Computed values

crystal; case; theory; remark; initial-state In 1s core-level binding energy shift relative to the In average in the defect-free film [eV]; defect-induced initial-state shift in the In 1s binding energy of the same atom [eV]
a-InGaZnO (In:Ga:Zn = 3:1:1); "In atom (bonded to 5 O; 3.15 Å from the defect) at interstitial H (charge -1; as a hydroxyl; nearest metals Zn at 2.5 Å, Ga at 2.7 Å, In at 2.7 Å, Zn at 2.7 Å and In at 2.9 Å)"; DFT (r2SCAN); "not checked against measurements; a learned potential made the glass; it may ionize in a larger cell; metals trap two of the electrons, and in HSE06 such forms are almost never as stable as charge +1; without the cell's charged background, about 0.2 eV higher per unit of positive charge; with the core hole its sign may differ"; -0.01; 0.07
indium gallium oxide (amorphous, 2 In per 1 Ga); "In atom (bonded to 7 O; 3.54 Å from the defect) at interstitial H (charge -1; as H on metal; nearest metals In at 2.0 Å, In at 2.0 Å, Ga at 3.0 Å, Ga at 3.2 Å and In at 3.5 Å)"; DFT (r2SCAN); "not checked against measurements; a learned potential made the glass; usually not the lowest form at this charge; includes a lasting rearrangement of the glass; without the cell's charged background, about 0.2 eV higher per unit of positive charge; with the core hole its sign may differ"; -0.05; 0.02
amorphous In-Zn oxide (In:Zn = 1:1); "In atom (bonded to 5 O; 3.93 Å from the defect) at interstitial H (charge -1; as H on metal; nearest metals Zn at 1.6 Å, In at 2.0 Å, In at 2.7 Å, Zn at 2.7 Å and Zn at 2.8 Å)"; DFT (r2SCAN); "not checked against measurements; a learned potential made the glass; usually not the lowest form at this charge; includes a lasting rearrangement of the glass; without the cell's charged background, about 0.2 eV higher per unit of positive charge; with the core hole its sign may differ"; -0.03; -0.47
a-InGaZnO (In:Ga:Zn = 3:2:1); "In atom (bonded to 6 O; 3.93 Å from the defect) at interstitial H (charge -1; as a hydroxyl; nearest metals Ga at 2.4 Å, Ga at 2.5 Å, Zn at 2.5 Å, In at 2.7 Å and In at 2.7 Å)"; DFT (r2SCAN); "not checked against measurements; a learned potential made the glass; it may ionize in a larger cell; metals trap two of the electrons, and in HSE06 such forms are almost never as stable as charge +1; without the cell's charged background, about 0.2 eV higher per unit of positive charge; with the core hole its sign may differ"; 0.23; -0.10
indium zinc oxide (amorphous, 5 In per 1 Zn); "In atom (bonded to 5 O; 2.21 Å from the defect) at an O vacancy holding two H (charge 0; as two H on metals; the missing O was bonded to 3 In; nearest metals In at 1.8 Å, In at 2.2 Å, In at 2.3 Å, In at 3.1 Å and In at 3.3 Å)"; DFT (r2SCAN); "not checked against measurements; a learned potential made the glass; includes a lasting rearrangement of the glass; with the core hole its sign may differ"; 0.47; 0.27
amorphous In-Ga oxide (In:Ga = 1:2); "In atom (bonded to 6 O; 3.95 Å from the defect) at interstitial H (charge +1; as a hydroxyl; nearest metals Ga at 2.4 Å, Ga at 2.5 Å, In at 3.0 Å, Ga at 3.2 Å and Ga at 3.3 Å)"; DFT (r2SCAN); "not checked against measurements; a learned potential made the glass; includes a lasting rearrangement of the glass; without the cell's charged background, about 0.2 eV higher per unit of positive charge; with the core hole its sign may differ"; -0.59; -0.05
indium gallium oxide (amorphous, 1 In per 5 Ga); "In atom (bonded to 6 O; 3.97 Å from the defect) at interstitial H (charge -1; as a hydroxyl; nearest metals Ga at 2.2 Å, Ga at 2.3 Å, Ga at 2.3 Å, Ga at 2.6 Å and Ga at 2.7 Å)"; DFT (r2SCAN); "not checked against measurements; a learned potential made the glass; metals trap two of the electrons, and in HSE06 such forms are almost never as stable as charge +1; includes a lasting rearrangement of the glass; without the cell's charged background, about 0.2 eV higher per unit of positive charge; with the core hole its sign may differ"; -0.09; 0.01
amorphous InGaZnO4 cooled from the melt at 3 K/ps; "In atom (bonded to 4 O; to 5 O without the defect; 2.40 Å from the defect) at an O vacancy holding one H (charge +1; as H on metal; the missing O was bonded to 2 In and 2 Zn; nearest metals Zn at 1.9 Å, In at 2.0 Å, Zn at 2.3 Å, In at 2.4 Å and Ga at 3.4 Å)"; DFT (r2SCAN); "not checked against measurements; a learned potential made the glass; without the cell's charged background, about 0.2 eV higher per unit of positive charge; with the core hole its sign may differ"; 0.59; 0.62
indium zinc oxide (amorphous, 2 In per 1 Zn); "In atom (bonded to 5 O; 3.64 Å from the defect) at an O vacancy with one H 4.4 Å away (charge -1; as H on metal; the missing O was bonded to 2 In and 2 Zn; the metals nearest to the vacant site are In at 1.8 Å, In at 2.0 Å, Zn at 2.2 Å, Zn at 3.2 Å and In at 3.5 Å)"; DFT (r2SCAN); "not checked against measurements; a learned potential made the glass; the structure isn't a minimum in HSE06; it may ionize in a larger cell; metals trap two of the electrons, and in HSE06 such forms are almost never as stable as charge +1; without the cell's charged background, about 0.2 eV higher per unit of positive charge; with the core hole its sign may differ"; 0.20; 0.02
amorphous In-Ga oxide (In:Ga = 1:1); "In atom (neighbours O at 2.06, 2.09, 2.17, 2.17 and 2.23 Å; nearest metal In at 3.09 Å; 2.61 Å from the defect) at an O vacancy (charge +2; the missing O was bonded to 3 In and 1 Ga; nearest metals In at 2.4 Å, In at 2.4 Å, Ga at 2.5 Å, In at 2.6 Å and Ga at 3.1 Å)"; DFT (r2SCAN); "not checked against measurements; a learned potential made the glass; includes a lasting rearrangement of the glass; without the cell's charged background, about 0.2 eV higher per unit of positive charge; with the core hole its sign may differ"; 0.29; 0.42
indium zinc oxide (amorphous, 1 In per 2 Zn); "In atom (neighbours O at 2.06, 2.19, 2.22, 2.24 and 2.25 Å; H at 1.84 Å; nearest metal In at 3.02 Å; 1.84 Å from the defect) at an O vacancy holding two H (charge 0; as two H on metals; the missing O was bonded to 2 In and 2 Zn; nearest metals Zn at 1.9 Å, In at 2.4 Å, Zn at 2.6 Å, In at 2.8 Å and Zn at 3.0 Å)"; DFT (r2SCAN); "not checked against measurements; a learned potential made the glass; with the core hole its sign may differ"; -0.30; -0.03